DFT results

a Si dangling bond (backed by three Si) near the interface of HfSiO4 on Si(001), 0.6 Å into the Si from interface 1, the upper (001) face of Si against HfSiO4, total charge 0, reaction: Si• + H2O → Si-OH + H; r2SCAN+rVV10 (remark: one path at one site in one model; the released atom ends up bonded, not free; an end point may not be fully relaxed; the path dips below its end; the products have a lower arrangement; not checked against measurements); energy change from the isolated neutral dangling bond and gaseous H₂O to the final state: -0.25 eV